O vacancy with added NH near the interface of amorphous Al2O3 on bixbyite In2O3(001), 0.0 Å away from interface 1, within the bixbyite In$_{2}$O$_{3}$ / HISS (remark: one site in one model; a metastable level in HSE06; the same calculation in HSE06 missed its lab check) / E(+2/+1) − E$_{V}$ in bixbyite In$_{2}$O$_{3}$ 1.33 eV / E(+1/0) − E$_{V}$ in bixbyite In$_{2}$O$_{3}$ 1.28 eV